According to r2SCAN + a Boltzmann size-effect model, CaAu2 in Imma ((110) top surface, current in that plane and perpendicular to [1-11], single crystal with fully diffuse surfaces) (remark: not checked against measurements; its bulk resistivity comes from a calculation that missed its lab check) has a resistivity at 295 K for a film thickness of 5 nm of 33.9 uOhm cm, a resistivity at 295 K for a film thickness of 10 nm of 24.0 uOhm cm and a resistivity at 295 K for a film thickness of 20 nm of 18.6 uOhm cm.
According to r2SCAN + a Boltzmann size-effect model, Ni3Sn4 in C2/m ((010)-oriented single crystal, current in the (010) plane at 90° to [001], completely diffuse boundary scattering at the surfaces) (remark: not checked against measurements; its bulk resistivity comes from a calculation that missed its lab check) has a resistivity at 295 K for a film thickness of 5 nm of 55.7 uOhm cm, a resistivity at 295 K for a film thickness of 10 nm of 40.6 uOhm cm and a resistivity at 295 K for a film thickness of 20 nm of 31.9 uOhm cm.
According to r2SCAN + a Boltzmann size-effect model, alpha-WB in I41/amd ((111) top surface, current in that plane and perpendicular to [1-10], single crystal with fully diffuse surfaces) (remark: not checked against measurements; its bulk resistivity comes from a calculation that missed its lab check) has a resistivity at 295 K for a film thickness of 5 nm of 32.6 uOhm cm, a resistivity at 295 K for a film thickness of 10 nm of 25.7 uOhm cm and a resistivity at 295 K for a film thickness of 20 nm of 22.0 uOhm cm.
At the r2SCAN + a Boltzmann size-effect model level, CoSi2Y in Cmcm ((001)-oriented single crystal, current in the (001) plane at 90° to [100], completely diffuse boundary scattering at the surfaces) (remark: not checked against measurements; its bulk resistivity comes from a calculation that missed its lab check) shows a resistivity at 295 K for a film thickness of 5 nm of 117 uOhm cm, a resistivity at 295 K for a film thickness of 10 nm of 95.5 uOhm cm and a resistivity at 295 K for a film thickness of 20 nm of 84.3 uOhm cm.
At the PBEsol + a Boltzmann size-effect model level, IrTa in Pmma (single-crystalline, (001) top surface, I ∥ [010], specularity parameter p = 0 at all surfaces) (remark: not checked against measurements; its bulk resistivity comes from a calculation that missed its lab check; the lattice has imaginary phonons at 295 K in one or more functionals) shows a resistivity at 295 K for a film thickness of 5 nm of 30.1 uOhm cm, a resistivity at 295 K for a film thickness of 10 nm of 27.7 uOhm cm and a resistivity at 295 K for a film thickness of 20 nm of 26.4 uOhm cm.
According to r2SCAN + a Boltzmann size-effect model, BePd3 in Cmcm ((111)-oriented single crystal, current in the (111) plane at 90° to [1-10], completely diffuse boundary scattering at the surfaces) (remark: not checked against measurements; its bulk resistivity comes from a calculation that missed its lab check) has a resistivity at 295 K for a film thickness of 5 nm of 19.7 uOhm cm, a resistivity at 295 K for a film thickness of 10 nm of 14.2 uOhm cm and a resistivity at 295 K for a film thickness of 20 nm of 10.9 uOhm cm.